Simulation summary

r2SCAN predicts that the vanadium nitride V8N [P4_2/mnm] has a rms displacement at 298 K (V, c) of 0.066 Å, a rms displacement at 298 K (V, perpendicular to c) of 0.067 Å, a rms displacement at 298 K (N, c) of 0.064 Å and a rms displacement at 298 K (N, perpendicular to c) of 0.068 Å.
r2SCAN predicts that KLa2NbO6 [C2/m] has a rms displacement at 298 K (Nb, a) of 0.066 Å, a rms displacement at 298 K (Nb, b) of 0.066 Å, a rms displacement at 298 K (Nb, c) of 0.064 Å, a rms displacement at 298 K (O, a) of 0.088 Å, a rms displacement at 298 K (O, b) of 0.090 Å and a rms displacement at 298 K (O, c) of 0.095 Å.
r2SCAN+rVV10 gives Cs3Ho2Br9 [R-3c] a rms displacement at 298 K (Cs, c) of 0.189 Å, a rms displacement at 298 K (Cs, perpendicular to c) of 0.179 Å, a rms displacement at 298 K (Ho, c) of 0.143 Å, a rms displacement at 298 K (Ho, perpendicular to c) of 0.130 Å, a rms displacement at 298 K (Br, c) of 0.174 Å and a rms displacement at 298 K (Br, perpendicular to c) of 0.167 Å.
r2SCAN gives the praseodymium thorium sulfide Pr2ThS5 [Pnma] a rms displacement at 298 K (Pr, a) of 0.087 Å, a rms displacement at 298 K (Pr, b) of 0.084 Å, a rms displacement at 298 K (Pr, c) of 0.084 Å, a rms displacement at 298 K (Th, a) of 0.081 Å, a rms displacement at 298 K (Th, b) of 0.069 Å and a rms displacement at 298 K (Th, c) of 0.076 Å.
r2SCAN+U predicts that CdCo(AsO4)(OH) [Pnma] has a rms displacement at 298 K (O, a) of 0.107 Å, a rms displacement at 298 K (O, b) of 0.113 Å and a rms displacement at 298 K (O, c) of 0.100 Å.
r2SCAN predicts that GaBF4 [Pnma] has a rms displacement at 298 K (Ga, a) of 0.204 Å, a rms displacement at 298 K (Ga, b) of 0.224 Å, a rms displacement at 298 K (Ga, c) of 0.239 Å, a rms displacement at 298 K (B, a) of 0.186 Å, a rms displacement at 298 K (B, b) of 0.167 Å and a rms displacement at 298 K (B, c) of 0.177 Å.
r2SCAN predicts that Gd4Si3S12 [R3c] has a rms displacement at 298 K (Gd, c) of 0.110 Å, a rms displacement at 298 K (Gd, perpendicular to c) of 0.115 Å, a rms displacement at 298 K (Si, c) of 0.089 Å, a rms displacement at 298 K (Si, perpendicular to c) of 0.090 Å, a rms displacement at 298 K (S, c) of 0.102 Å and a rms displacement at 298 K (S, perpendicular to c) of 0.108 Å.
r2SCAN gives CaBi4O9 [P2/c] a rms displacement at 298 K (Ca, a) of 0.088 Å, a rms displacement at 298 K (Ca, b) of 0.093 Å, a rms displacement at 298 K (Ca, c) of 0.087 Å, a rms displacement at 298 K (Bi, a) of 0.077 Å, a rms displacement at 298 K (Bi, b) of 0.084 Å and a rms displacement at 298 K (Bi, c) of 0.072 Å.
r2SCAN predicts that shandite-type Ni3Sn2S2 has a rms displacement at 298 K (Ni, c) of 0.095 Å, a rms displacement at 298 K (Ni, perpendicular to c) of 0.102 Å, a rms displacement at 298 K (Sn, c) of 0.101 Å, a rms displacement at 298 K (Sn, perpendicular to c) of 0.099 Å, a rms displacement at 298 K (S, c) of 0.071 Å and a rms displacement at 298 K (S, perpendicular to c) of 0.090 Å.
r2SCAN predicts that YAgOTe [P4/nmm] has a rms displacement at 298 K (Te, c) of 0.090 Å and a rms displacement at 298 K (Te, perpendicular to c) of 0.103 Å.
r2SCAN predicts that the scandium nitride Sc8N5 [R-3m] has a rms displacement at 298 K (Sc, c) of 0.065 Å, a rms displacement at 298 K (Sc, perpendicular to c) of 0.064 Å, a rms displacement at 298 K (N, c) of 0.074 Å and a rms displacement at 298 K (N, perpendicular to c) of 0.067 Å.
r2SCAN predicts that the gadolinium bismuth oxide GdBiO4 [P2_1/c] has a rms displacement at 298 K (Gd, a) of 0.077 Å, a rms displacement at 298 K (Gd, b) of 0.067 Å, a rms displacement at 298 K (Gd, c) of 0.067 Å, a rms displacement at 298 K (Bi, a) of 0.060 Å, a rms displacement at 298 K (Bi, b) of 0.060 Å and a rms displacement at 298 K (Bi, c) of 0.059 Å.
r2SCAN gives the gallium aluminum nitride GaAl2N3 [Cm] a rms displacement at 298 K (Ga, a) of 0.056 Å, a rms displacement at 298 K (Ga, b) of 0.055 Å, a rms displacement at 298 K (Ga, c) of 0.056 Å, a rms displacement at 298 K (Al, a) of 0.057 Å, a rms displacement at 298 K (Al, b) of 0.055 Å and a rms displacement at 298 K (Al, c) of 0.056 Å.
r2SCAN gives the gadolinium manganese aluminum sulfide Gd3MnAlS7 [P6_3] a rms displacement at 298 K (S, c) of 0.089 Å and a rms displacement at 298 K (S, perpendicular to c) of 0.090 Å.
r2SCAN predicts that the gallium aluminum oxide Ga2Al3O8 [C2/m] has a rms displacement at 298 K (Ga, a) of 0.057 Å, a rms displacement at 298 K (Ga, b) of 0.064 Å, a rms displacement at 298 K (Ga, c) of 0.067 Å, a rms displacement at 298 K (Al, a) of 0.068 Å, a rms displacement at 298 K (Al, b) of 0.060 Å and a rms displacement at 298 K (Al, c) of 0.059 Å.
r2SCAN gives CrBON [Pmc2_1] a rms displacement at 298 K (Cr, a) of 0.055 Å, a rms displacement at 298 K (Cr, b) of 0.051 Å, a rms displacement at 298 K (Cr, c) of 0.077 Å, a rms displacement at 298 K (B, a) of 0.066 Å, a rms displacement at 298 K (B, b) of 0.057 Å and a rms displacement at 298 K (B, c) of 0.061 Å.
r2SCAN gives α-neodymium sesquisulfide a rms displacement at 298 K (Nd, a) of 0.085 Å, a rms displacement at 298 K (Nd, b) of 0.074 Å, a rms displacement at 298 K (Nd, c) of 0.084 Å, a rms displacement at 298 K (S, a) of 0.087 Å, a rms displacement at 298 K (S, b) of 0.085 Å and a rms displacement at 298 K (S, c) of 0.086 Å.
r2SCAN+rVV10 predicts that the rubidium lead thorium telluride Rb2PbTh2Te6 [C2/m] has a rms displacement at 298 K (Th, a) of 0.104 Å, a rms displacement at 298 K (Th, b) of 0.109 Å, a rms displacement at 298 K (Th, c) of 0.133 Å, a rms displacement at 298 K (Te, a) of 0.128 Å, a rms displacement at 298 K (Te, b) of 0.127 Å and a rms displacement at 298 K (Te, c) of 0.134 Å.
r2SCAN gives the barium strontium indium oxide Ba2SrIn2O6 [I4/mmm] a rms displacement at 298 K (Ba, c) of 0.082 Å, a rms displacement at 298 K (Ba, perpendicular to c) of 0.095 Å, a rms displacement at 298 K (Sr, c) of 0.080 Å, a rms displacement at 298 K (Sr, perpendicular to c) of 0.078 Å, a rms displacement at 298 K (In, c) of 0.074 Å and a rms displacement at 298 K (In, perpendicular to c) of 0.067 Å.
r2SCAN+rVV10 gives the cesium lithium vanadium sulfide Cs2LiVS4 [Fddd] a rms displacement at 298 K (Cs, a) of 0.197 Å, a rms displacement at 298 K (Cs, b) of 0.180 Å, a rms displacement at 298 K (Cs, c) of 0.158 Å, a rms displacement at 298 K (Li, a) of 0.123 Å, a rms displacement at 298 K (Li, b) of 0.175 Å and a rms displacement at 298 K (Li, c) of 0.208 Å.
r2SCAN predicts that the magnesium titanium nitride MgTiN2 [Pnma] has a rms displacement at 298 K (Mg, a) of 0.071 Å, a rms displacement at 298 K (Mg, b) of 0.060 Å, a rms displacement at 298 K (Mg, c) of 0.071 Å, a rms displacement at 298 K (Ti, a) of 0.056 Å, a rms displacement at 298 K (Ti, b) of 0.070 Å and a rms displacement at 298 K (Ti, c) of 0.057 Å.
r2SCAN+U predicts that the strontium iron aluminum oxide Sr2FeAlO6 [P4/mmm] has a rms displacement at 298 K (Sr, c) of 0.072 Å, a rms displacement at 298 K (Sr, perpendicular to c) of 0.072 Å, a rms displacement at 298 K (Fe, c) of 0.052 Å, a rms displacement at 298 K (Fe, perpendicular to c) of 0.054 Å, a rms displacement at 298 K (Al, c) of 0.065 Å and a rms displacement at 298 K (Al, perpendicular to c) of 0.061 Å.
r2SCAN+U predicts that NiV2Te2O10 [P-1] has a rms displacement at 298 K (Ni, a) of 0.072 Å, a rms displacement at 298 K (Ni, b) of 0.075 Å, a rms displacement at 298 K (Ni, c) of 0.072 Å, a rms displacement at 298 K (V, a) of 0.070 Å, a rms displacement at 298 K (V, b) of 0.067 Å and a rms displacement at 298 K (V, c) of 0.068 Å.
r2SCAN gives yttrium dioxymonocyanamide [P6_3/mmc] a rms displacement at 298 K (Y, c) of 0.069 Å, a rms displacement at 298 K (Y, perpendicular to c) of 0.070 Å, a rms displacement at 298 K (C, c) of 0.074 Å, a rms displacement at 298 K (C, perpendicular to c) of 0.089 Å, a rms displacement at 298 K (O, c) of 0.080 Å and a rms displacement at 298 K (O, perpendicular to c) of 0.079 Å.
r2SCAN gives Na5GeP3 [P2_1/c] a rms displacement at 298 K (Na, a) of 0.149 Å, a rms displacement at 298 K (Na, b) of 0.157 Å, a rms displacement at 298 K (Na, c) of 0.153 Å, a rms displacement at 298 K (Ge, a) of 0.096 Å, a rms displacement at 298 K (Ge, b) of 0.099 Å and a rms displacement at 298 K (Ge, c) of 0.095 Å.
r2SCAN predicts that Zr2Cu2In [P42/mnm] has a rms displacement at 298 K (Zr, c) of 0.073 Å, a rms displacement at 298 K (Zr, perpendicular to c) of 0.073 Å, a rms displacement at 298 K (Cu, c) of 0.084 Å, a rms displacement at 298 K (Cu, perpendicular to c) of 0.077 Å, a rms displacement at 298 K (In, c) of 0.090 Å and a rms displacement at 298 K (In, perpendicular to c) of 0.075 Å.
r2SCAN+U predicts that sodium hexachlorotitanate(III) [P2_1/c] has a rms displacement at 298 K (Na, a) of 0.184 Å, a rms displacement at 298 K (Na, b) of 0.161 Å, a rms displacement at 298 K (Na, c) of 0.213 Å, a rms displacement at 298 K (Ti, a) of 0.120 Å, a rms displacement at 298 K (Ti, b) of 0.112 Å and a rms displacement at 298 K (Ti, c) of 0.120 Å.
r2SCAN gives BaAlGeF [P4/nmm] a rms displacement at 298 K (F, c) of 0.117 Å and a rms displacement at 298 K (F, perpendicular to c) of 0.107 Å.
r2SCAN gives BaSr4Au2O8 [I4/mmm] a rms displacement at 298 K (Ba, c) of 0.101 Å, a rms displacement at 298 K (Ba, perpendicular to c) of 0.083 Å, a rms displacement at 298 K (Sr, c) of 0.088 Å, a rms displacement at 298 K (Sr, perpendicular to c) of 0.097 Å, a rms displacement at 298 K (Au, c) of 0.074 Å and a rms displacement at 298 K (Au, perpendicular to c) of 0.070 Å.
r2SCAN gives the scandium iridium oxide Sc2IrO6 [P4_2/mnm] a rms displacement at 298 K (Sc, c) of 0.060 Å, a rms displacement at 298 K (Sc, perpendicular to c) of 0.074 Å, a rms displacement at 298 K (Ir, c) of 0.048 Å, a rms displacement at 298 K (Ir, perpendicular to c) of 0.053 Å, a rms displacement at 298 K (O, c) of 0.071 Å and a rms displacement at 298 K (O, perpendicular to c) of 0.082 Å.
r2SCAN predicts that CuPSe [Pnma] has a rms displacement at 298 K (Cu, a) of 0.100 Å, a rms displacement at 298 K (Cu, b) of 0.123 Å, a rms displacement at 298 K (Cu, c) of 0.106 Å, a rms displacement at 298 K (P, a) of 0.084 Å, a rms displacement at 298 K (P, b) of 0.095 Å and a rms displacement at 298 K (P, c) of 0.090 Å.
r2SCAN+rVV10 gives the thallium terbium selenide TlTbSe2 [R-3m] a rms displacement at 298 K (Tl, c) of 0.148 Å, a rms displacement at 298 K (Tl, perpendicular to c) of 0.148 Å, a rms displacement at 298 K (Tb, c) of 0.104 Å, a rms displacement at 298 K (Tb, perpendicular to c) of 0.088 Å, a rms displacement at 298 K (Se, c) of 0.099 Å and a rms displacement at 298 K (Se, perpendicular to c) of 0.097 Å.